| Compound | Space group | System | Theory | Remark | Result |
|---|---|---|---|---|---|
| m-hafnium dioxide | - | interstitial Cu atom, overall spin moment 0 μB when the defect charge is +3, 1 μB when it is +2 | DFT (r2SCAN) | the host also self-traps holes; such barriers missed their lab check, and real ones can be far lower | classical hole trapping barrier from configuration-coordinate potential energy curves, defect charge +2 before capture 0.09 eV; ΔEb for h⁺ capture (Marcus), initial charge state +2 0.10 eV |
| hexagonal La2O3 | P-3m1 | interstitial H, net spin 0 μB at charge +1 and 1 μB at charge 0 | hybrid DFT (HSE06) | one charge is never the lowest (negative U); from an extrapolated curve; such barriers missed their lab check, and real ones can be far lower | ΔEb for electron capture, q = +1 (classical, from potential energy curves along the configuration coordinate) 0.05 eV; Eb (Marcus), electron capture, q = +1 0.06 eV |
| beta-trisilicon tetranitride | P6₃/m | interstitial C atom, N↑ − N↓ equivalent to 1 μB at q = -1 and 0 μB at q = -2, higher-lying local minimum at q = -1 | DFT (r2SCAN) | from an extrapolated curve; such barriers missed their lab check, and real ones can be far lower | classical hole trapping barrier from configuration-coordinate potential energy curves, defect charge -2 before capture 0.36 eV |
| 4H-carborundum | - | interstitial Ir atom, overall spin moment 1 μB when the defect charge is 0, 0 μB when it is -1 | DD-r²SCAN | such barriers missed their lab check, and real ones can be far lower | ΔEb for electron capture, q = 0 (classical, from potential energy curves along the configuration coordinate) 0.44 eV; Eb (Marcus), electron capture, q = 0 0.30 eV; ΔEb for h⁺ capture (Marcus), initial charge state -1 1.15 eV |
| alpha-quartz silicon dioxide | - | interstitial H atom adjacent to a Ga dopant on a Si site, N↑ − N↓ equivalent to 1 μB at q = -1 and 0 μB at q = -2, higher-lying local minimum at q = -2 | HISS | it has rearranged away from the named sites; one charge is never the lowest (negative U); the pair isn't bound at some charges; such barriers missed their lab check, and real ones can be far lower | ΔEb for electron capture, q = -1 (classical, from potential energy curves along the configuration coordinate) 0.12 eV; Eb (Marcus), electron capture, q = -1 0.07 eV |
| elemental silicon-I | - | substitutional Pd atom, overall spin moment 0 μB when the defect charge is +2, 1 μB when it is +1 | hybrid DFT (HSE06) | from an extrapolated curve; such barriers missed their lab check, and real ones can be far lower | ΔEb for electron capture, q = +2 (classical, from potential energy curves along the configuration coordinate) 1.78 eV |
| zinc-blende SiGe | F-43m | interstitial Fe, an ordered alloy, net spin 3 μB at charge +1 and 2 μB at charge 0 | HISS | from an extrapolated curve; such barriers missed their lab check, and real ones can be far lower | classical hole trapping barrier from configuration-coordinate potential energy curves, defect charge 0 before capture 1.75 eV |
| sapphire (aluminium oxide) | - | interstitial Co atom, overall spin moment 1 μB when the defect charge is 0, 0 μB when it is -1 | hybrid DFT (HSE06) | one charge is never the lowest (negative U); a lower electronic state was found; one vibration describes it poorly; such barriers missed their lab check, and real ones can be far lower | ΔEb for electron capture, q = 0 (classical, from potential energy curves along the configuration coordinate) 0.43 eV; Eb (Marcus), electron capture, q = 0 0.15 eV |
| monoclinic ZrO2 | P21/c | Os on Zr's site, net spin 2 μB at charge +2 and 3 μB at charge +1 | hybrid DFT (HSE06) | a lower electronic state was found; the carrier changes its orbital on the way; the host also self-traps holes; from an extrapolated curve; such barriers missed their lab check, and real ones can be far lower | classical hole trapping barrier from configuration-coordinate potential energy curves, defect charge +1 before capture 0.00 eV |
| monoclinic gallia | - | N dopant on an O site, O site with Ga coordination number 3 and average bond distance 1.91 Å, supercell moment 1 μB for charge +4, 0 μB for charge +3 | DFT (r2SCAN) | it has rearranged away from the named sites; the same atoms are lower as another defect; one charge is never the lowest (negative U); the spin is unsure; from an extrapolated curve; such barriers missed their lab check, and real ones can be far lower | ΔEb for electron capture, q = +4 (classical, from potential energy curves along the configuration coordinate) 0.38 eV; Eb (Marcus), electron capture, q = +4 0.27 eV |
| InGaZnO₄ (indium gallium zinc oxide) | P2/m | O vacancy adjacent to a Si dopant on a Ga site, ordered cation arrangement, at the O site with 1 Ga and 3 In nearest neighbours, mean distance 2.15 Å, net magnetization 1 μB in charge state +2 and 0 μB in charge state +1, metastable structure in charge state +1 | DD-r²SCAN | one charge is never the lowest (negative U); the pair isn't bound at some charges; from an extrapolated curve; such barriers missed their lab check, and real ones can be far lower | ΔEb for electron capture, q = +2 (classical, from potential energy curves along the configuration coordinate) 0.00 eV |
| ordered Hf₀.₅Zr₀.₅O₂ | Pc | Ga dopant on a Hf site, overall spin moment 1 μB when the defect charge is -2, 0 μB when it is -3 | hybrid DFT (HSE06) | one charge is never the lowest (negative U); the same atoms are lower as another defect; such barriers missed their lab check, and real ones can be far lower | ΔEb for electron capture, q = -2 (classical, from potential energy curves along the configuration coordinate) 0.12 eV; Eb (Marcus), electron capture, q = -2 0.12 eV |
| wurtzite GaN | P63mc | Ca on Ga's site next to a vacancy of N, net spin 0 μB at charge +2 and 1 μB at charge +1 | hybrid DFT (HSE06) | such barriers missed their lab check, and real ones can be far lower | ΔEb for electron capture, q = +2 (classical, from potential energy curves along the configuration coordinate) 0.59 eV; Eb (Marcus), electron capture, q = +2 0.61 eV; classical hole trapping barrier from configuration-coordinate potential energy curves, defect charge +1 before capture 0.00 eV; ΔEb for h⁺ capture (Marcus), initial charge state +1 0.00 eV |
| B4 zinc(II) oxide | - | Rh dopant on a Zn site, overall spin moment 2 μB when the defect charge is +1, 3 μB when it is 0 | DFT (r2SCAN) | one vibration describes it poorly; such barriers missed their lab check, and real ones can be far lower | ΔEb for electron capture, q = +1 (classical, from potential energy curves along the configuration coordinate) 0.34 eV |